First-principles data

- AgZnInSe3 [C2221], (310) surface: r2SCAN+rVV10 E_surf 0.47 J m⁻²
- chalcopyrite CuGaTe2 [I-42d], (110) surface: r2SCAN+rVV10 E_surf 0.50 J m⁻²